compound; symmetry; system; theory; remark; result
Pt4SSe4Te3; Pm, no. 6; two-dimensional (2D) nanosheet, 1 layer thick; r²SCAN+D3(BJ); doubtful; E_vac − E_VBM 4.90 eV
ScHf2Rh4Zn; R-3m, no. 166; -; r²SCAN; -; atomic volume 16.0 A^3/atom
Ti4TaAl5; P4/mmm; (101) surface, 8.3 Å film; AM05; -; electron work function 3.40 eV
CaZnAsCl; R-3m, no. 166; -; rVV10; -; ΔHf -1.38 eV/atom